Relaxed structures from a DFT study of these cases:
- S on Si's site with added H near the interface of SiO2 on Si(001) (model 3)
- S on Si's site near the interface of SiO2 on Si(001) (model 3)

They can include metastable forms and reference structures, such as a clean host or a free molecule. Learned potentials proposed many of the starting structures, and made any amorphous part.

A periodic cell (H6O69SSi132, charge -2), relaxed in r2SCAN:
208
Lattice="10.8886 0 0 0 10.8886 0 0.5359 0.1607 30.0152" pbc="T T T"
O 2.828 8.159 0.161
O 8.34 2.67 0.258
Si 4.415 4.096 0.681
Si 1.675 7.076 0.652
Si 3.942 9.281 0.665
Si 1.31 1.256 0.763
Si 7.262 1.543 0.814
Si 7.475 7.345 0.811
Si 9.149 9.072 0.78
Si 9.455 3.732 0.868
Si 2.831 5.383 1.884
Si 8.352 5.477 1.995
Si 0.099 8.179 1.995
Si 5.59 8.177 1.967
Si 2.845 10.879 2.004
Si 5.693 2.745 2.085
Si 8.305 10.808 2.122
Si 0.056 2.573 2.209
Si 1.508 4.04 3.348
Si 4.239 6.728 3.293
Si 4.246 1.348 3.352
Si 7.01 4.123 3.43
Si 9.738 6.748 3.404
Si 1.471 9.523 3.379
Si 6.854 9.525 3.438
Si 9.641 1.217 3.548
Si 2.866 8.107 4.65
Si 2.875 2.693 4.702
Si 0.181 5.381 4.746
Si 5.573 5.422 4.729
Si 8.294 8.119 4.69
Si 8.309 2.687 4.771
Si 0.156 10.796 4.832
Si 5.542 10.886 4.776
Si 1.524 1.325 6.096
Si 6.937 1.335 6.122
Si 4.227 4.047 6.085
Si 9.708 4.013 6.107
Si 1.537 6.761 6.077
Si 6.952 6.766 6.083
Si 9.643 9.434 6.117
Si 4.187 9.469 6.071
Si 5.579 2.694 7.439
Si 2.878 5.401 7.442
Si 8.325 5.38 7.409
Si 0.141 8.085 7.429
Si 5.567 8.114 7.408
Si 2.851 10.829 7.431
Si 8.297 10.824 7.44
Si 0.164 2.658 7.459
Si 4.223 1.312 8.764
Si 9.674 1.289 8.803
Si 1.531 4.021 8.807
Si 6.965 4.039 8.787
Si 9.691 6.707 8.787
Si 4.223 6.77 8.815
Si 6.927 9.443 8.781
Si 1.487 9.464 8.788
Si 2.914 2.669 10.145
Si 8.313 2.663 10.131
Si 5.605 5.396 10.122
Si 11.057 5.367 10.139
Si 8.295 8.047 10.097
Si 5.54 10.81 10.076
Si 11.026 10.808 10.149
Si 2.841 8.131 10.163
Si 6.919 1.24 11.409
Si 9.639 9.395 11.442
Si 1.547 1.294 11.468
Si 9.702 4.007 11.496
Si 4.279 4.053 11.515
Si 1.528 6.707 11.526
Si 6.93 6.733 11.53
Si 4.192 9.529 11.51
Si 8.231 10.733 12.727
Si 5.575 2.557 12.78
Si 11.112 2.663 12.801
Si 8.339 5.364 12.841
Si 10.934 8.003 12.809
Si 5.561 8.158 12.811
Si 2.981 5.431 12.903
Si 2.85 10.878 12.917
Si 9.668 1.192 13.922
S 7.058 3.813 14.011
Si 1.404 9.384 14.111
Si 1.58 4.048 14.183
Si 6.875 9.492 14.217
Si 9.579 6.74 14.341
Si 4.322 6.864 14.29
Si 4.19 1.417 14.362
Si 8.426 2.526 15.293
Si 10.883 10.712 15.359
Si 11.092 5.389 15.53
Si 2.804 8.158 15.501
Si 5.55 10.875 15.624
Si 3.077 3.062 15.747
Si 8.211 8.193 15.659
Si 5.829 5.889 15.787
O 1.038 0.866 16.083
Si 10.022 3.639 16.62
Si 7.214 1.185 16.811
Si 4.225 4.764 16.904
Si 1.746 6.575 16.875
Si 3.969 9.636 16.872
Si 9.354 9.793 16.863
Si 0.776 2.039 17.164
O 2.284 2.653 17.19
O 8.329 0.105 17.375
Si 6.845 7.292 17.357
O 2.896 5.585 17.484
H 3.06 10.622 17.525
H 9.462 3.99 17.939
O 6.747 2.143 18.05
O 1.003 7.279 18.149
O 4.921 4.084 18.235
O 9.914 9.062 18.236
Si 5.363 8.682 18.447
O 11.15 1.319 18.529
Si 6.274 3.471 18.847
O 7.495 4.544 18.949
O 9.525 6.474 18.946
Si 10.557 7.732 18.917
Si 7.931 6.114 19.142
O 5.871 10.002 19.318
O 4.757 7.646 19.6
Si 10.892 1.309 20.114
O 5.883 3.034 20.351
O 11.002 8.174 20.418
O 9.308 1.268 20.525
O 0.675 2.654 20.682
O 0.655 10.826 20.709
O 7.728 6.398 20.757
Si 5.598 10.491 20.83
O 4.555 0.827 20.933
O 3.273 3.087 20.984
Si 4.704 2.407 21.246
Si 4.577 7.734 21.203
O 6.999 0.13 21.426
O 1.573 5.031 21.431
Si 10.886 9.486 21.35
Si 8.573 0.326 21.635
Si 1.791 3.411 21.558
O 3.048 7.327 21.552
O 9.304 9.77 21.602
O 4.959 9.248 21.665
O 5.521 6.714 22.028
Si 7.029 6.163 22.197
Si 2.322 6.129 22.355
O 7.014 4.598 22.653
O 5.183 2.637 22.779
O 0.736 9.217 22.757
O 8.768 0.984 23.094
O 1.564 2.858 23.059
O 3.449 5.284 23.154
O 7.742 7 23.393
O 1.321 6.756 23.451
Si 6.214 3.56 23.616
H 2.025 3.261 23.802
Si 0.663 8.141 23.955
O 10.03 7.826 24.324
O 7.195 2.582 24.449
Si 8.079 1.224 24.529
O 5.363 4.433 24.684
Si 3.915 5.142 24.685
Si 8.599 7.253 24.742
O 7.167 10.817 24.937
O 1.414 8.727 25.241
O 2.767 4.19 25.335
O 4.009 6.594 25.37
O 8.764 5.846 25.544
O 9.293 1.448 25.57
O 7.94 8.383 25.704
O 5.424 8.835 25.758
Si 6.867 9.573 25.952
H 2.873 10.657 25.95
O 0.754 2.68 26.173
Si 4.524 7.671 26.468
Si 2.154 9.486 26.463
Si 2.03 3.56 26.636
Si 10.152 2.24 26.683
O 9.362 3.626 27.003
Si 8.974 5.206 27.024
O 3.227 8.418 27.087
O 3.108 2.612 27.369
O 5.274 4.145 27.439
O 6.923 10.196 27.445
O 1.062 9.973 27.548
O 1.608 4.788 27.582
O 5.375 6.828 27.566
O 5.358 1.433 27.769
O 7.582 5.366 27.814
O 10.176 6.034 27.752
O 10.346 1.197 27.91
Si 4.561 2.81 28.052
Si 6.005 5.436 28.13
Si 6.141 0.223 28.537
Si 0.578 5.509 28.603
Si 11.015 10.767 28.61
O 9.918 9.736 29.21
O 1.395 6.693 29.326
O 5.096 10.163 29.326
H 7.718 7.261 29.393
O 7.208 0.922 29.511
O 4.42 3.105 29.631
O 10.921 4.4 29.628
O 5.772 5.335 29.731
H 2.378 2.364 29.796
O 0.984 0.329 29.891

A periodic cell (H6O69SSi132, charge -1, net moment 1 μB), relaxed in r2SCAN:
208
Lattice="10.8886 0 0 0 10.8886 0 0.5359 0.1607 30.0152" pbc="T T T"
O 2.828 8.161 0.158
O 8.339 2.673 0.252
Si 1.672 7.075 0.631
Si 3.943 9.284 0.646
Si 1.303 1.254 0.742
Si 4.411 4.097 0.66
Si 7.26 1.542 0.792
Si 9.454 3.738 0.848
Si 7.47 7.344 0.788
Si 9.148 9.073 0.759
Si 2.829 5.385 1.871
Si 8.345 5.481 1.981
Si 0.099 8.179 1.981
Si 5.59 8.176 1.954
Si 2.842 10.883 1.991
Si 5.689 2.745 2.069
Si 8.305 10.811 2.108
Si 0.058 2.58 2.194
Si 4.245 1.349 3.34
Si 1.507 4.045 3.338
Si 4.238 6.728 3.28
Si 7.006 4.121 3.416
Si 9.734 6.75 3.39
Si 1.47 9.525 3.365
Si 6.854 9.526 3.424
Si 9.644 1.221 3.531
Si 2.865 8.109 4.645
Si 2.873 2.695 4.697
Si 0.179 5.386 4.742
Si 5.573 5.421 4.723
Si 8.293 8.121 4.688
Si 8.309 2.687 4.766
Si 0.155 10.799 4.824
Si 5.543 10.887 4.769
Si 1.522 1.326 6.09
Si 6.935 1.335 6.116
Si 4.225 4.048 6.08
Si 9.706 4.018 6.102
Si 1.535 6.764 6.074
Si 6.95 6.766 6.077
Si 9.644 9.438 6.113
Si 4.188 9.471 6.066
Si 5.579 2.695 7.44
Si 2.875 5.403 7.444
Si 8.322 5.383 7.413
Si 0.14 8.089 7.433
Si 5.567 8.115 7.41
Si 2.85 10.832 7.432
Si 8.296 10.826 7.445
Si 0.165 2.66 7.46
Si 4.222 1.316 8.766
Si 9.674 1.293 8.805
Si 1.531 4.022 8.811
Si 6.962 4.04 8.791
Si 9.688 6.711 8.79
Si 4.223 6.773 8.817
Si 6.925 9.444 8.785
Si 1.486 9.468 8.791
Si 8.311 2.666 10.142
Si 5.604 5.398 10.136
Si 8.294 8.049 10.111
Si 5.542 10.816 10.088
Si 2.912 2.669 10.158
Si 11.054 5.368 10.151
Si 2.841 8.133 10.171
Si 11.027 10.813 10.158
Si 6.92 1.248 11.422
Si 1.544 1.298 11.482
Si 9.697 4.009 11.512
Si 4.28 4.054 11.53
Si 1.527 6.71 11.532
Si 6.928 6.736 11.545
Si 9.64 9.398 11.453
Si 4.193 9.533 11.518
Si 8.23 10.735 12.745
Si 5.587 2.567 12.807
Si 11.11 2.666 12.819
Si 10.937 8.005 12.823
Si 5.559 8.164 12.824
Si 2.973 5.434 12.917
Si 8.334 5.365 12.872
Si 2.851 10.882 12.933
Si 9.666 1.196 13.94
S 7.057 3.825 14.061
Si 1.401 9.39 14.126
Si 1.577 4.049 14.201
Si 6.878 9.49 14.234
Si 4.304 6.882 14.295
Si 4.197 1.415 14.377
Si 9.585 6.743 14.358
Si 8.433 2.524 15.324
Si 10.885 10.719 15.374
Si 2.796 8.168 15.519
Si 11.094 5.389 15.553
Si 5.553 10.872 15.642
Si 8.22 8.195 15.673
Si 3.079 3.058 15.761
Si 5.81 5.916 15.782
O 1.048 0.88 16.076
Si 10.033 3.638 16.648
Si 7.216 1.178 16.835
Si 4.231 4.762 16.908
Si 1.749 6.577 16.894
Si 3.967 9.64 16.887
Si 9.366 9.793 16.884
Si 0.787 2.034 17.18
O 2.294 2.651 17.204
O 8.333 0.099 17.388
Si 6.853 7.289 17.363
O 2.907 5.587 17.485
H 3.062 10.63 17.537
H 9.473 3.988 17.966
O 6.747 2.135 18.069
O 4.938 4.085 18.228
O 1.011 7.276 18.168
O 9.925 9.058 18.248
O 11.156 1.293 18.527
Si 5.364 8.677 18.455
Si 6.281 3.47 18.86
O 7.505 4.539 18.943
O 9.529 6.472 18.949
Si 10.564 7.728 18.938
Si 7.939 6.107 19.15
O 5.881 9.995 19.315
O 4.759 7.638 19.598
Si 10.898 1.299 20.118
O 5.883 3.046 20.36
O 11.004 8.169 20.436
O 9.313 1.259 20.52
O 0.681 2.652 20.663
O 0.663 10.82 20.717
O 7.725 6.394 20.758
Si 5.603 10.489 20.828
O 4.563 0.828 20.919
O 3.274 3.083 20.983
Si 4.573 7.731 21.203
Si 4.703 2.406 21.251
O 7.004 0.124 21.423
O 1.572 5.029 21.419
Si 10.893 9.485 21.367
Si 1.79 3.41 21.55
O 3.044 7.327 21.544
Si 8.577 0.325 21.637
O 9.311 9.77 21.614
O 4.958 9.246 21.656
O 5.518 6.711 22.024
Si 7.024 6.158 22.199
Si 2.32 6.125 22.346
O 7.011 4.594 22.652
O 5.183 2.628 22.783
O 0.743 9.218 22.772
O 1.554 2.855 23.048
O 8.768 0.996 23.09
O 3.45 5.281 23.143
O 1.321 6.748 23.446
O 7.735 6.999 23.39
Si 6.212 3.557 23.618
H 2.015 3.256 23.793
Si 0.663 8.129 23.959
O 10.028 7.813 24.318
Si 8.077 1.225 24.525
O 7.192 2.583 24.457
O 5.36 4.434 24.682
Si 3.912 5.141 24.674
Si 8.596 7.248 24.737
O 7.167 10.814 24.925
O 2.763 4.187 25.322
O 1.406 8.701 25.256
O 4.001 6.591 25.365
O 8.753 5.839 25.538
O 9.288 1.44 25.573
O 7.943 8.38 25.701
O 5.425 8.831 25.741
Si 6.867 9.569 25.936
H 2.865 10.651 25.928
O 0.75 2.677 26.164
Si 4.525 7.671 26.454
Si 2.157 9.481 26.456
Si 2.028 3.558 26.62
Si 10.15 2.238 26.676
O 9.363 3.624 27.004
Si 8.97 5.202 27.015
O 3.237 8.424 27.087
O 3.104 2.611 27.36
O 5.273 4.145 27.432
O 6.92 10.191 27.433
O 1.61 4.786 27.57
O 5.379 6.83 27.555
O 1.074 9.976 27.552
O 10.171 6.034 27.744
O 5.358 1.435 27.758
O 7.583 5.362 27.818
O 10.349 1.2 27.91
Si 4.557 2.81 28.037
Si 6.005 5.438 28.116
Si 6.142 0.223 28.516
Si 0.577 5.51 28.582
Si 11.014 10.766 28.599
O 9.913 9.731 29.194
O 1.392 6.696 29.311
O 5.097 10.168 29.316
H 7.717 7.265 29.37
O 7.21 0.917 29.497
O 4.415 3.102 29.621
O 10.927 4.406 29.62
O 5.766 5.34 29.72
H 2.368 2.35 29.763
O 0.962 0.317 29.902

A periodic cell (H6O69SSi132, charge +2), relaxed in r2SCAN:
208
Lattice="10.8886 0 0 0 10.8886 0 0.5359 0.1607 30.0152" pbc="T T T"
O 2.797 8.169 0.131
O 8.311 2.683 0.23
Si 4.382 4.094 0.631
Si 1.64 7.084 0.579
Si 3.917 9.294 0.586
Si 1.258 1.26 0.706
Si 7.43 7.34 0.724
Si 9.111 9.069 0.695
Si 7.231 1.551 0.753
Si 9.43 3.745 0.81
Si 2.787 5.386 1.824
Si 8.299 5.485 1.934
Si 0.059 8.179 1.933
Si 5.554 8.169 1.899
Si 2.808 10.887 1.941
Si 5.655 2.742 2.041
Si 8.272 10.807 2.058
Si 10.914 2.589 2.167
Si 4.192 6.724 3.223
Si 4.206 1.344 3.294
Si 1.466 4.057 3.294
Si 9.69 6.753 3.338
Si 1.43 9.527 3.31
Si 6.964 4.125 3.375
Si 6.814 9.521 3.365
Si 9.605 1.217 3.481
Si 2.824 2.689 4.648
Si 2.818 8.101 4.594
Si 8.243 8.115 4.646
Si 8.263 2.679 4.723
Si 0.129 5.388 4.701
Si 5.512 5.414 4.682
Si 5.5 10.874 4.725
Si 0.109 10.791 4.78
Si 1.472 1.324 6.037
Si 4.168 4.029 6.041
Si 1.487 6.761 6.028
Si 6.88 6.765 6.024
Si 4.139 9.459 6.015
Si 6.886 1.325 6.07
Si 9.651 4.017 6.053
Si 9.594 9.433 6.068
Si 10.992 2.645 7.414
Si 5.517 2.665 7.409
Si 2.813 5.388 7.41
Si 8.236 5.37 7.354
Si 5.511 8.112 7.384
Si 10.975 8.078 7.392
Si 2.792 10.82 7.378
Si 8.244 10.82 7.414
Si 4.164 1.273 8.733
Si 6.898 4.016 8.746
Si 9.588 6.708 8.712
Si 1.426 9.471 8.739
Si 9.624 1.28 8.773
Si 1.448 4.01 8.769
Si 4.171 6.75 8.775
Si 6.867 9.449 8.763
Si 2.828 2.625 10.097
Si 8.234 2.634 10.11
Si 10.9 5.346 10.078
Si 5.567 5.382 10.109
Si 2.77 8.115 10.102
Si 8.252 8.063 10.083
Si 5.476 10.789 10.109
Si 10.966 10.792 10.137
Si 6.882 1.23 11.441
Si 4.185 4.034 11.437
Si 1.334 6.747 11.378
Si 1.485 1.264 11.456
Si 9.595 3.964 11.5
Si 6.916 6.721 11.512
Si 4.143 9.432 11.503
Si 9.57 9.409 11.463
Si 2.727 5.412 12.647
Si 5.472 2.551 12.766
Si 11.014 2.617 12.785
Si 10.854 7.997 12.83
Si 5.54 8.074 12.843
Si 8.158 10.699 12.813
Si 8.328 5.406 12.901
Si 2.792 10.797 12.872
Si 9.592 1.203 13.992
Si 4.104 6.669 14.035
Si 1.474 4.062 14.061
Si 1.371 9.354 14.116
S 6.828 3.886 14.212
Si 4.185 1.27 14.274
Si 6.83 9.396 14.307
Si 9.606 6.702 14.454
Si 4.86 4.746 15.203
Si 3.121 3.039 15.388
Si 2.847 8.113 15.441
Si 10.865 10.704 15.417
Si 8.459 2.535 15.503
Si 0.333 5.376 15.63
Si 5.563 10.871 15.676
Si 8.089 8.018 15.787
O 1.084 0.829 16.094
Si 10.157 3.633 16.728
O 2.474 2.776 16.913
Si 3.997 9.577 16.85
Si 9.332 9.681 16.927
Si 7.228 1.142 16.955
Si 1.97 6.597 16.951
Si 0.995 2.061 17.148
Si 4.991 5.538 17.353
O 8.314 10.888 17.435
O 3.37 5.888 17.487
H 2.99 10.476 17.479
Si 6.809 7.12 17.646
H 9.675 3.97 18.076
O 6.808 2.121 18.179
O 1.167 7.222 18.212
O 10.054 8.997 18.22
O 5.29 4.296 18.348
Si 5.334 8.679 18.52
O 0.608 1.392 18.561
Si 6.5 3.469 19.039
O 9.672 6.471 19.004
Si 10.722 7.717 18.987
O 7.795 4.452 19.14
O 5.819 10.044 19.275
Si 8.132 6.048 19.352
O 4.654 7.692 19.639
Si 11.085 1.35 20.142
O 9.476 1.279 20.443
O 11.165 8.224 20.445
O 5.988 3.031 20.476
O 0.778 2.725 20.711
O 0.824 10.861 20.745
Si 5.69 10.514 20.834
O 7.932 6.373 20.923
O 4.644 0.835 21
O 3.371 3.113 20.992
O 7.146 0.145 21.245
Si 4.769 2.412 21.345
Si 4.623 7.759 21.27
O 1.691 5.09 21.431
Si 11.031 9.533 21.402
Si 8.698 0.372 21.571
Si 1.9 3.472 21.594
O 9.444 9.823 21.588
O 3.107 7.417 21.686
O 5.137 9.244 21.681
O 5.588 6.657 21.928
Si 7.077 6.151 22.294
Si 2.389 6.165 22.425
O 7.063 4.59 22.729
O 0.826 9.226 22.819
O 5.211 2.643 22.876
O 8.778 1.062 23.02
O 1.669 2.902 23.078
O 3.53 5.306 23.186
O 1.353 6.742 23.506
O 7.656 7.053 23.493
Si 6.258 3.562 23.705
H 2.116 3.286 23.842
Si 0.677 8.125 23.998
O 10.021 7.807 24.256
Si 8.126 1.214 24.492
O 7.238 2.571 24.513
Si 3.96 5.151 24.729
O 5.415 4.458 24.756
Si 8.614 7.268 24.783
O 7.234 10.783 24.863
O 2.802 4.184 25.335
O 1.361 8.674 25.333
O 4.015 6.605 25.406
O 9.35 1.4 25.525
O 8.764 5.837 25.539
O 5.483 8.821 25.713
O 8.019 8.401 25.777
Si 6.914 9.577 25.918
H 2.829 10.667 25.87
O 0.753 2.686 26.13
Si 4.562 7.703 26.463
Si 2.168 9.501 26.464
Si 10.162 2.229 26.64
Si 2.021 3.561 26.608
O 9.353 3.599 26.977
Si 8.95 5.173 27.005
O 3.29 8.486 27.088
O 3.064 2.601 27.376
O 5.203 4.178 27.443
O 6.924 10.238 27.398
O 1.591 4.794 27.548
O 5.401 6.864 27.581
O 1.127 10.001 27.599
O 5.342 1.462 27.732
O 7.559 5.316 27.807
O 10.129 6.017 27.758
O 10.356 1.209 27.893
Si 4.522 2.819 28.026
Si 5.987 5.446 28.11
Si 6.121 0.244 28.471
Si 0.557 5.51 28.553
Si 11 10.772 28.583
O 9.884 9.723 29.143
O 1.362 6.712 29.273
H 7.68 7.256 29.309
O 5.079 10.178 29.273
O 7.177 0.925 29.478
O 4.386 3.084 29.622
O 10.939 4.411 29.623
H 2.312 2.336 29.705
O 5.754 5.338 29.723
O 0.87 0.313 29.946

A periodic cell (H6O69SSi132, charge +1, net moment 1 μB), relaxed in r2SCAN:
208
Lattice="10.8886 0 0 0 10.8886 0 0.5359 0.1607 30.0152" pbc="T T T"
O 8.345 2.686 0.241
O 2.835 8.17 0.151
Si 4.414 4.098 0.629
Si 1.677 7.082 0.6
Si 3.951 9.295 0.62
Si 1.304 1.259 0.714
Si 9.153 9.078 0.73
Si 7.266 1.549 0.762
Si 9.462 3.753 0.822
Si 7.471 7.351 0.756
Si 2.836 5.393 1.846
Si 5.598 8.184 1.931
Si 5.695 2.754 2.045
Si 8.347 5.493 1.958
Si 0.107 8.187 1.957
Si 2.849 10.897 1.967
Si 8.315 10.822 2.082
Si 0.069 2.597 2.171
Si 4.252 1.361 3.317
Si 1.512 4.062 3.316
Si 4.244 6.737 3.254
Si 1.476 9.538 3.339
Si 7.01 4.133 3.391
Si 9.738 6.763 3.365
Si 6.862 9.537 3.397
Si 9.654 1.235 3.503
Si 2.873 8.122 4.627
Si 2.879 2.709 4.681
Si 8.319 2.7 4.75
Si 0.184 5.405 4.727
Si 5.58 5.436 4.708
Si 8.3 8.136 4.676
Si 0.164 10.815 4.806
Si 5.553 10.899 4.752
Si 1.529 1.341 6.076
Si 6.942 1.351 6.1
Si 9.711 4.037 6.087
Si 4.232 4.064 6.064
Si 1.541 6.782 6.058
Si 6.954 6.785 6.064
Si 4.197 9.486 6.05
Si 9.653 9.458 6.098
Si 5.587 2.711 7.435
Si 2.881 5.421 7.438
Si 8.325 5.402 7.408
Si 0.15 8.11 7.428
Si 5.577 8.139 7.414
Si 2.858 10.849 7.427
Si 8.306 10.849 7.445
Si 0.173 2.678 7.456
Si 4.229 1.335 8.762
Si 9.683 1.314 8.806
Si 1.54 4.039 8.808
Si 6.967 4.057 8.787
Si 9.694 6.734 8.78
Si 4.231 6.79 8.81
Si 1.493 9.488 8.789
Si 6.934 9.476 8.793
Si 5.612 5.416 10.144
Si 8.309 8.077 10.118
Si 5.554 10.858 10.111
Si 2.916 2.681 10.167
Si 8.316 2.688 10.153
Si 11.057 5.389 10.152
Si 2.851 8.15 10.171
Si 11.037 10.834 10.167
Si 1.549 1.313 11.498
Si 6.93 1.294 11.464
Si 9.709 4.023 11.521
Si 4.286 4.071 11.539
Si 1.528 6.729 11.525
Si 6.944 6.755 11.543
Si 9.65 9.425 11.467
Si 4.204 9.552 11.516
Si 11.111 2.676 12.843
Si 10.956 8.026 12.832
Si 5.588 8.198 12.819
Si 8.237 10.76 12.771
Si 5.598 2.626 12.873
Si 2.947 5.427 12.914
Si 8.352 5.387 12.889
Si 2.865 10.893 12.945
Si 9.66 1.223 13.978
Si 1.423 9.399 14.143
S 7.053 3.923 14.162
Si 1.572 4.052 14.231
Si 4.273 6.916 14.228
Si 6.891 9.506 14.254
Si 4.212 1.414 14.401
Si 9.619 6.754 14.367
Si 8.43 2.554 15.389
Si 10.898 10.728 15.395
Si 11.095 5.387 15.589
Si 2.802 8.163 15.552
Si 8.251 8.202 15.669
Si 5.561 10.873 15.67
Si 3.059 3.019 15.777
Si 5.638 6.03 15.884
O 1.065 0.894 16.076
Si 10.051 3.64 16.708
Si 7.218 1.167 16.877
Si 1.748 6.568 16.93
Si 3.975 9.643 16.911
Si 9.393 9.787 16.915
Si 4.178 4.681 16.967
Si 0.793 2.012 17.219
O 2.299 2.636 17.236
Si 6.917 7.281 17.38
O 8.344 10.973 17.387
O 2.897 5.564 17.52
H 3.061 10.619 17.566
H 9.514 3.992 18.033
O 6.758 2.099 18.122
O 4.958 4.035 18.236
O 1.023 7.288 18.188
O 9.924 9.039 18.271
O 11.15 1.237 18.53
Si 5.367 8.658 18.465
Si 6.298 3.44 18.908
O 7.514 4.522 18.93
O 9.547 6.458 18.955
Si 10.577 7.721 18.979
Si 7.97 6.073 19.187
O 5.919 9.961 19.302
O 4.777 7.598 19.577
Si 10.913 1.271 20.135
O 5.896 3.052 20.403
O 9.328 1.233 20.522
O 11.013 8.158 20.467
O 0.704 2.637 20.628
O 0.689 10.801 20.733
O 7.742 6.362 20.773
Si 5.629 10.463 20.825
O 4.6 0.811 20.894
O 3.287 3.052 20.99
Si 4.575 7.699 21.192
Si 4.713 2.38 21.279
O 1.584 5.009 21.401
Si 10.921 9.476 21.409
O 7.03 10.972 21.416
Si 1.798 3.39 21.545
O 3.045 7.301 21.513
O 4.962 9.218 21.625
Si 8.596 0.312 21.657
O 9.342 9.763 21.656
O 5.521 6.677 21.999
Si 7.022 6.128 22.218
Si 2.327 6.103 22.336
O 7.012 4.564 22.657
O 5.191 2.59 22.809
O 0.786 9.204 22.799
O 1.538 2.833 23.034
O 8.766 1.017 23.09
O 3.466 5.265 23.125
O 1.337 6.726 23.44
O 7.711 6.986 23.4
Si 6.215 3.536 23.639
H 1.988 3.226 23.791
Si 0.67 8.096 23.97
O 10.023 7.781 24.27
Si 8.085 1.22 24.535
O 7.196 2.575 24.487
O 5.361 4.429 24.685
Si 3.914 5.135 24.664
Si 8.599 7.233 24.732
O 7.183 10.799 24.912
O 2.763 4.18 25.304
O 4 6.588 25.35
O 1.375 8.643 25.297
O 8.757 5.822 25.529
O 9.297 1.425 25.581
O 7.966 8.37 25.702
O 5.443 8.818 25.718
Si 6.883 9.555 25.922
H 2.844 10.624 25.868
O 0.756 2.674 26.153
Si 4.536 7.667 26.434
Si 2.161 9.463 26.447
Si 2.033 3.554 26.604
Si 10.16 2.235 26.672
O 9.373 3.617 27.01
Si 8.976 5.193 27.006
O 3.26 8.429 27.08
O 3.107 2.608 27.35
O 5.278 4.144 27.424
O 6.929 10.182 27.42
O 5.39 6.828 27.538
O 1.62 4.785 27.557
O 1.109 9.982 27.566
O 5.369 1.436 27.74
O 10.174 6.035 27.734
O 7.594 5.356 27.82
O 10.368 1.206 27.916
Si 4.562 2.808 28.017
Si 6.013 5.438 28.096
Si 6.153 0.224 28.488
Si 0.587 5.517 28.555
Si 11.027 10.766 28.588
O 9.919 9.726 29.173
O 1.399 6.707 29.288
H 7.719 7.27 29.34
O 5.107 10.178 29.303
O 7.219 0.918 29.478
O 4.42 3.093 29.609
O 10.947 4.422 29.615
H 2.36 2.34 29.718
O 5.768 5.346 29.706
O 0.945 0.306 29.923
